crystal, space group, case, theory, remark, result
In3TeSeS, Cm, "sheet, 1 layer", PBE+D3(BJ), doubtful, electron affinity (EA) 4.22 eV
Mg2O3Zn, #11, "(100) slab, d_slab = 10.2 Å", PBEsol+D3(BJ), doubtful: it includes the strain energy of another functional's geometry, surface energy σ 3.74 J/m2
As2CSc2Sr2, #187, "neutral Sc-site vacancy (3-fold site), relative to the pure elements, supercell of 28 atoms", PBEsol, "doubtful: the cell, or its vacuum, may be too small for this result", formation enthalpy 0.68 eV
β-O7Si2Y2, -, "Ga replacing Si, doped with 16.7% gallium", r2SCAN, -, total spin moment ms of the cell 1 μB; largest local magnetic moment (spin contribution) 0.365 μB
CoOPtSe, #160, -, PBE, -, calculated energy gap 0.00 eV
As2Ga2InSb, #156, "(11-20) slab, d_slab = 6.3 Å", PBEsol, -, ⟨dNN⟩ 2.522 Å; separation of the film's two opposite outermost atomic planes 4.878 Å; shortest interatomic distance 2.440 Å
Ga2In2Se3Te, #1, "P replacing Se (site 1 of 3), ε_biaxial = +1%, strain plane (100) in the ordered-cell basis, doping level 1/12", PBE+D3, doubtful: it includes the strain energy of another functional's geometry, ΔE_sub 1.29 eV
CdHgS4Zn2, #8, "(010) slab, d_slab = 7.9 Å", r2SCAN, -, ionization potential 6.25 eV
Cr2ICl2Br3, -, sheet, MS2, -, electron affinity (EA) 4.33 eV
N2SiZn, #160, "(11-20) slab, d_slab = 7.7 Å", PBE0@PBE, -, ionization potential 6.89 eV
cristobalite-type BO4P, #82, "neutral P-site vacancy, relative to the pure elements, supercell of 48 atoms", r2SCAN, "doubtful: the run may have ended in a false, metastable or unconverged electronic or spin state", formation enthalpy 17.06 eV
In2Sb2Se3Te3, Cm, "sheet, 2 layers", PBE+D3(BJ), doubtful, ionization potential 5.36 eV
tellurantimony (Sb2Te3), -, "2D sheet, 2-layer-thick film", HSE06, -, electron affinity (EA) 4.28 eV
BiSbSe4Sn, #160, -, rVV10, -, volume 28.9 Å3/atom
STi, -, "(11-20)-cut slab, thickness ≈ 8 Å, O substituted for the outermost S", PBE, -, ⟨dNN⟩ 2.246 Å; vertical distance between the top and bottom atoms 5.896 Å; substituent–host NN distance in the slab 1.995 Å
C2HfSi, #186, "(11-20) slab, d_slab = 6.6 Å", PBE, -, electron affinity (EA) 2.75 eV